Calculated properties

- La2ScAl3O9 (P-3m1), on the lattice of La2YAl3O9: r²SCAN mh* (harmonic average over directions) 0.832 m_e
- rock-salt TlBr (Fm-3m, cubic), +1.2% axial strain in the [001] direction: GGA-PBE (remark: without LO-TO splitting) highest optical phonon frequency at Γ 47 cm^-1; vs observed: unstrained TlBr (Pm-3m): zone-centre TO phonon 43 cm⁻¹ (infrared reflectivity oscillator fit)
- KLaZr2O6 (P4/mmm), on the lattice of KLaTi2O6: LDA average nearest-neighbour interatomic distance 2.074 angstrom, average nearest-neighbor distance at the 6-coordinate Zr site 1.947 angstrom
- OsCoSb4 (P2/m), +1% biaxial strain in the (001) plane: LDA (remark: doubtful) DOS near EF (about ±0.2 eV) 0.192 states/eV per atom
- Sc2Ge2Te5 (P-3m1): LDA average electron effective mass 0.58 m_e
- BaSrHf₂O₆ (P4/mmm, tetragonal): GGA-PBE volume per atom 14.6 Å³ per atom
- W₂Mo₅ (C2/m, monoclinic), -1% axial strain in the [001] direction: LDA DOS near EF (about ±0.2 eV) 0.572 states/eV per atom
- Mg₃Mn₄O₇ (Immm, orthorhombic), -3.6% (100) biaxial strain, out-of-plane dimension fixed: GGA-PBEsol total magnetic moment per atom 1.23 μB per atom